DFT results

[HSE06 + transition-state theory with a kT/h prefactor] regular O atom near the interface of amorphous Al2O3 on β-Ga2O3(-201), 2.6 Å into the amorphous Al2O3 from interface 2, total charge +1, reaction: O-H → H on another O, sought towards the channel's middle (remark: one path at one site in one model; not checked against measurements): log10 of the ZPE-corrected forward rate constant in s⁻¹ at 125 °C = 10.8, log10 of the ZPE-corrected forward rate constant in s⁻¹ at 400 °C = 11.9
[transition-state theory on rev-vdW-DF2//r2SCAN+rVV10] pristine mixed-dimer-terminated InP(001)-2×4, reaction H2O(g) → OH* + H* (dissociative adsorption; OH goes to the In atom and H to the P atom) at the two atoms of one dimer (bare In and bare P), surface cell area 2.77 nm² (remark: r2SCAN+rVV10 missed its lab check on barriers): log10(rate/s⁻¹) per free site from the gas at 1 Torr, 400 °C = 0.4, log10(rate/s⁻¹) per free site from the gas at 1 Torr, 550 °C = 0.8, log10(rate/s⁻¹) per free site from the gas at 1 Torr, 700 °C = 1.2, log10 k (s⁻¹) for barrier crossing from the adsorbed state, 400 °C = 6.8, log10 k (s⁻¹) for barrier crossing from the adsorbed state, 550 °C = 7.8, log10 k (s⁻¹) for barrier crossing from the adsorbed state, 700 °C = 8.5
[transition-state theory on ωB97M(2)//PBE0-D3(BJ)] gas-phase reaction Ta(NtBu)(OiPr)3 → Ta(NtBu)H(OiPr)2 + Me2CO (remark: not checked against measurements; the saddle lies below the separated products): log10[k∞(200 °C)/s⁻¹] = -7.1, log10[k∞(300 °C)/s⁻¹] = -3.4, log10[k∞(400 °C)/s⁻¹] = -0.8
[PBE0-D3(BJ)] gas-phase reaction MoCl5(NEt2) → MoCl5 + NEt2 (remark: not checked against measurements): bond dissociation enthalpy, ΔH_298 = 125.3 kJ/mol, entropy change of the reaction at 298 K and 1 bar = 197 J/(mol K)